{"compound": "ordered Sn0.25Si0.75", "space_group": "P-4m2", "system": "Sn_{Si}^{0} center (site 3 of 5), in the tin-rich limit, using a cell of 24 atoms", "method": "DFT (r2SCAN)", "E_form [eV]": 0.49}
{"compound": "CuPN2", "space_group": "I-42d", "system": "Pt_{P} center, 1/8 substitution", "method": "DFT (r2SCAN)", "lattice parameter a [angstrom]": 4.475, "lattice constant c [angstrom]": 7.938, "average nearest-neighbor distance at the 4-coordinate dopant site [angstrom]": 2.020, "volume change per atom [%]": 3.881}
{"compound": "Hf2NiCu3Ga2", "space_group": "P3m1", "system": "(11-20) surface, thickness t = 6.2 Å", "method": "hybrid DFT (HSE06)", "work function Φ [eV]": 4.73}
{"compound": "Ba3Cu2Fe2O5Se2", "space_group": "Fmmm", "system": "Mg_{Cu} center, 1/4 substitution", "method": "DFT (PBEsol)", "remark": "not the ground state; doubtful: it relaxed to a cell whose proportions differ from the given one's by over 8%", "density of electronic states g(E) within roughly 0.4 eV on either side of the Fermi level [states/eV per atom]": 0.301, "spin polarization ratio near the Fermi energy [%]": -45.77, "net spin magnetic moment per cell [μB]": 16.05, "maximum spin magnetic moment on a single atom [μB]": 3.167}
{"compound": "ScAg3Zn2", "space_group": "P63/mmc", "system": "(10-10) surface, thickness t = 3.9 Å", "method": "DFT (PBEsol)", "work function Φ [eV]": 4.09}
{"compound": "Ni2PdAu3Zn6", "space_group": "I4mm", "method": "SevenNet-0 (machine-learned potential)", "mean atomic volume [Å³ per atom]": 14.5}
{"compound": "Pb2CdSeTe2", "space_group": "C2/m", "system": "(110) surface, thickness t = 8.3 Å", "method": "DFT (r2SCAN)", "VBM depth below vacuum [eV]": 4.95}
{"compound": "In6GaTe4Se3", "space_group": "Cm", "system": "P_{Se} center (site 3 of 3), 1/9 substitution", "method": "MS0", "density of electronic states g(E) within roughly 0.4 eV on either side of the Fermi level [states/eV per atom]": 0.375}
{"compound": "tellurium disulfide", "space_group": "C2", "method": "rVV10", "mean atomic volume [Å³ per atom]": 26.9}
{"compound": "InGaGe2Te6", "space_group": "P312", "method": "DFT (LDA)", "density of electronic states g(E) within roughly 0.4 eV on either side of the Fermi level [states/eV per atom]": 0.269, "alloy formation enthalpy from the P-31m parent compounds InGeTe3 and GaGeTe3 [meV/atom]": 0.830, "Hill-averaged shear modulus G_H [GPa]": 15.41, "Hill-averaged Young's modulus [GPa]": 39.29, "maximum phonon frequency at Γ (simulation cell) [cm^-1]": 278.4, "Poisson's ratio (Voigt–Reuss–Hill average)": 0.275}
{"compound": "BaSr2RhO5", "space_group": "Immm", "system": "(100) surface, thickness t = 7.6 Å", "method": "DFT (r2SCAN)", "average nearest-neighbour interatomic distance [angstrom]": 2.170, "slab thickness between the outermost nuclei [angstrom]": 6.397, "separation of the closest pair of atoms [angstrom]": 1.894}
{"compound": "ordered NiTe0.5Se1.5", "space_group": "R-3m", "system": "2D form, 1-layer-thick film", "method": "r²SCAN+rVV10", "work function Φ [eV]": 4.88}
{"compound": "ordered Hg0.2Zn0.8S", "space_group": "I-4", "system": "Hg_{S}^{0} center (next to 4 Zn), 30-site supercell, all Δμ = 0 relative to the elemental phases", "method": "r²SCAN+D4", "E_form [eV]": 5.17}
{"compound": "Ba3SeF3", "space_group": "R-3", "system": "Sb_{Se} center, 1/4 substitution", "method": "CAM-B3LYP", "calculated electronic gap between occupied and empty levels [eV]": 2.633, "net spin magnetic moment per cell [μB]": 1, "maximum spin magnetic moment on a single atom [μB]": 0.023}
{"compound": "neptunium monosulfide", "space_group": "Fm-3m", "system": "(001) surface, thickness t = 8.1 Å", "method": "DFT (r2SCAN)", "work function Φ [eV]": 2.38}
{"compound": "Hf5C4N", "space_group": "C2/m", "system": "(100) surface, thickness t = 14.1 Å", "method": "hybrid DFT (HSE06)", "remark": "doubtful: it includes the strain energy of another functional's geometry", "surface energy [J/m2]": 4.39}
{"compound": "Sc9ZrAl2", "space_group": "P4/mmm", "method": "DFT (LDA)", "density of electronic states g(E) within roughly 0.4 eV on either side of the Fermi level [states/eV per atom]": 1.339}
{"compound": "La4Si3", "space_group": "I-43d", "system": "neutral La vacancy, 28-atom cell", "method": "DFT (r2SCAN)", "average outward displacement of the defect's nearest neighbors [angstrom]": -0.007, "maximum host-atom displacement [angstrom]": 0.471}
{"compound": "Ag2Al", "space_group": "P-62m", "system": "Al_{i}^{0} center, 27-site supercell", "method": "DFT (r2SCAN)", "density of electronic states g(E) within roughly 0.4 eV on either side of the Fermi level [states/eV per atom]": 0.238}
{"compound": "Ti3Pd5", "space_group": "P4/mmm", "method": "hybrid DFT (HSE06)", "density of electronic states g(E) within roughly 0.4 eV on either side of the Fermi level [states/eV per atom]": 0.469}
{"compound": "Mg6CdZnO8", "space_group": "Cmmm", "system": "Cu_{Mg} center (site 2 of 2), 1/12 substitution", "method": "DFT (PBEsol)", "net spin magnetic moment per cell [μB]": 1, "maximum spin magnetic moment on a single atom [μB]": 0.582}
{"compound": "CuInCrS4", "space_group": "Imma", "method": "DFT (LDA)", "density of electronic states g(E) within roughly 0.4 eV on either side of the Fermi level [states/eV per atom]": 0.578, "spin polarization ratio near the Fermi energy [%]": 52.31, "maximum spin magnetic moment on a single atom [μB]": 2.960}
{"compound": "ordered NbTe0.5Se2.5", "space_group": "Pm", "method": "TM", "remark": "doubtful: it includes the strain energy of another functional's geometry", "alloy formation enthalpy from the P21/m parent compounds NbTe3 and NbSe3 [meV/atom]": 10.72}
{"compound": "C15 HfMo2", "system": "H_{i}^{0} center, in the hafnium-rich limit, using a cell of 24 atoms", "method": "PET-OMat-S (machine-learned potential)", "E_form [eV]": -0.14}